formula  symmetry  functional  result
ordered Sn<sub>0.25</sub>Ge<sub>0.75</sub>S  Pmmm, no. 47  r²SCAN  density ρ 4.628 g/cc; mean nearest-neighbour distance 2.712 Å; unit-cell parameter a 3.880 Å; cell parameter along the b axis 5.511 Å; unit-cell edge length c 7.801 Å; average distance from the S site to its 6 nearest neighbors 2.753 Å
Fe<sub>3</sub>Sn  Pm-3n, no. 223  r²SCAN  density ρ 8.413 g/cc; mean nearest-neighbour distance 2.489 Å; unit-cell parameter a 4.835 Å; average distance from the Sn site to its 12 nearest neighbors 2.703 Å
Mg<sub>5</sub>SnS<sub>4</sub>Te<sub>2</sub>  P3m1, no. 156  HSE  density ρ 3.107 g/cc; mean nearest-neighbour distance 2.557 Å; unit-cell parameter a 4.243 Å; unit-cell edge length c 21.38 Å; average distance from the Sn site to its 4 nearest neighbors 2.810 Å
HfSn<sub>2</sub>S<sub>6</sub>  C2/m, no. 12  r²SCAN+D3(BJ)  density ρ 4.905 g/cc; mean nearest-neighbour distance 2.550 Å; unit-cell parameter a 13.39 Å; cell parameter along the b axis 3.640 Å; unit-cell edge length c 8.758 Å; angle β between the conventional lattice vectors a and c 105.3 °